Simulation summary

Boltzmann transport at a constant relaxation time (r2SCAN's bands fitted to HSE06's, with spin-orbit coupling) run on Ag3 Cu1 Si2 Te6 in P1, temperature: 300, bands: hse06, doping: 19 finished: Seebeck coefficient with 10¹⁹ electrons per cm³ at 300 K from the bands alone = -100 μV/K, conductivity mass with 10¹⁹ electrons per cm³ at 300 K = 0.19 mₑ, complexity factor with 10¹⁹ electrons per cm³ at 300 K = 0.8, peak power factor with electrons at 300 K for 10 fs = 1.5 μW/(cm K²), peak power factor with electrons at 300 K for 10 fs along the best axis = 2.2 μW/(cm K²), ratio of the best axis's peak power factor with electrons at 300 K to the worst axis's at that doping = 1.9